Computed values

formula	symmetry	system	functional	result
La2NiZn5	Cmcm	-	DFT (r2SCAN)	colour CIELAB (L*) 82; colour CIELAB (a*) 0.00; colour CIELAB (b*) 3; colour CIELAB (C*) 3
SnN2	Pa-3	-	DFT (r2SCAN)	elastic constant (C11) 410 GPa; elastic constant (C12) 112 GPa; elastic constant (C44) 163 GPa
Ca2Ir2Si2C	C2/m	-	DFT (r2SCAN)	volume 17.2 Å³/atom
Y5Mg	P4/mmm	-	DFT (r2SCAN)	energy of formation 0.00 eV/atom
Y3AuN	Pm-3m	-	DFT (r2SCAN)	unscreened plasma energy of free electrons 2.64 eV; lowest plasmon 7.80 eV; sunlight absorbed by an opaque piece 55 %; daylight through a 10 nm film 31 %; mean interband ε2 from 800 to 2500 nm 18
Sr2Ag4In3Ga	P-4m2	-	DFT (r2SCAN)	energy of formation -0.31 eV/atom
Ca4AcO(BO3)3	Cm	-	DFT (r2SCAN)	electron density of states mass 0.58 m_e; effective density of conduction states at 300 K 1.1e+19 per cm³; distance to the next conduction band 0.63 eV; hole mass 2.2 m_e; hole density of states mass 2.3 m_e; effective density of valence states at 300 K 8.6e+19 per cm³
KNi(N2HS2)(CN)2	P21/c	-	r2SCAN+SOC	valence spin splitting 0.00 meV; valence spin splitting coefficient α 0.00 eV Å; conduction spin splitting 0.00 meV; conduction spin splitting coefficient α 0.00 eV Å
BaAuSi	P213	-	DFT (r2SCAN)	interband ε2 (3 eV) 20; interband ε2 (5 eV) 5.6
Zn3(AsO4)2 (zinc arsenate)	C2/c	-	hybrid DFT (HSE06)	calculated least direct gap 4.51 eV; calculated band gap with spin-orbit coupling 4.51 eV
InSeCl (indium selenide chloride)	P21/c	-	r2SCAN+rVV10	field gradient Vzz (Cl) -3.86 ×10²¹ V/m²; field gradient's asymmetry (Cl) 0.94; quadrupole coupling size (Cl) 7.63 MHz; highest NQR line (Cl) 4.34 MHz
CaCuZn4	Pmma	-	DFT (r2SCAN)	wavelength (dip in reflectance) 560 nm; reflectance (dip in reflectance) 63 %
Ca3AgSn	Cmcm	-	DFT (r2SCAN)	volume 30.0 Å³/atom
CaMg2Rh	Pnma	-	DFT (r2SCAN)	states at the Fermi level per eV per atom of its element (Ca 3d) 0.39; states at the Fermi level per eV per atom of its element (Rh 4d) 0.37
La2NiNpS5	Cmc21	-	DFT (r2SCAN)	electrons per atom (filled shells, Np 5f) 4.1; band centre from the Fermi level (filled shells, Np 5f) -0.83 eV; electrons per atom (filled shells, S 3p) 4.6; band centre from the Fermi level (filled shells, S 3p) -3.73 eV
PaAs2	P4/nmm	-	DFT (r2SCAN)	interband ε2 (3 eV) 15; interband ε2 (5 eV) 10
BaMgBe2Cl8	R-3	-	DFT (r2SCAN)	distance to the next valence band 0.00 eV
La3Pd3Cu2	Cmcm	-	DFT (r2SCAN)	interband ε2 (3 eV) 13; interband ε2 (5 eV) 6.7
Sc2Pd9Sn	P4/mmm	-	DFT (r2SCAN)	energy of formation -0.75 eV/atom
Sr2Co2O5	Cm	-	r2SCAN+U	elastic constant (C44) 34.4 GPa; elastic constant (C55) 32.1 GPa; elastic constant (C66) 47.1 GPa; elastic constant (C15) -10.6 GPa; elastic constant (C25) -1.5 GPa; elastic constant (C35) -2.4 GPa
Zn2Mn9O13	P-1	-	r2SCAN+U	elastic constant (C24) -3.1 GPa; elastic constant (C25) 1.4 GPa; elastic constant (C26) -47.2 GPa; elastic constant (C34) -0.7 GPa; elastic constant (C35) 3.8 GPa; elastic constant (C36) -35.9 GPa
ScNi2IrB	P4/mmm	-	DFT (r2SCAN)	permittivity at 633 nm (ε1) 7.3; permittivity at 633 nm (ε2) 23
Sc3SbTe2	Immm	Mössbauer hyperfine parameters of 121Sb	r2SCAN+rVV10	isomer shift against InSb (Sb) 1.67 mm/s; quadrupole coupling (Sb) -1.40 mm/s; field gradient Vzz (Sb) 3.19 ×10²¹ V/m²; field gradient's asymmetry (Sb) 0.27
In3SbSe2	I4/mmm	-	r2SCAN+rVV10	mean Bader basin volume (In) 21.3 Å³; mean Bader basin volume (Sb) 31.6 Å³; mean Bader basin volume (Se) 29.4 Å³